KLi2NbS4 (space group I-42m) / r2SCAN+D3 / E_form: -1.4 eV/atom
Hg2AsCl (space group Pmma) / r2SCAN+D4 / E_form: -0.4 eV/atom
intermetallic Li₂Hg₃PbBi₄ (space group P4/mmm) / r2SCAN+rVV10 / E_form: -0.1 eV/atom
Cs₂Se₃S₂ (space group P2₁2₁2₁) / r2SCAN+rVV10 / E_form: -0.7 eV/atom
KNaAl2Te4 (space group I422) / r²SCAN / E_form: -0.9 eV/atom
intermetallic LiNbNiZn (space group F4̄3m) / GGA-PBE / E_form: -0.1 eV/atom
lithium orthotantalate (Li₃TaO₄) (space group C2/m) / r2SCAN+rVV10 / E_form: -2.7 eV/atom
lithium aluminum germanide Li₂AlGe (space group Fm3̄m) / r²SCAN / E_form: -0.2 eV/atom
calcium phosphide CaP₅ (space group P2₁/m) / GGA-PBEsol / E_form: -0.4 eV/atom
lanthanum cobalt boride LaCo₂B₂ (space group I4/mmm) / r2SCAN+rVV10 / E_form: -0.4 eV/atom
lithium digermanate (Li₂Ge₂O₅) (space group Ccc2) / r²SCAN / E_form: -2.0 eV/atom
potassium bromide K₅Br₇ (space group C2/m) / r2SCAN+rVV10 / E_form: -1.6 eV/atom
intermetallic LuTi₂Ga₄ (space group I4/mmm) / r²SCAN / E_form: -0.6 eV/atom
intermetallic Th₂Au₂Zn (space group P4/mbm) / r²SCAN / E_form: -0.6 eV/atom
MoO2Cl2·H2O (space group Pmn21) / r2SCAN+rVV10 / E_form: -1.4 eV/atom [experiment: MoO2Cl2(H2O) (phase not stated): formation enthalpy = -1028.8 kJ/mol]
Bi₂TeF₄ (space group R3m) / rev-vdW-DF2 / E_form: -1.9 eV/atom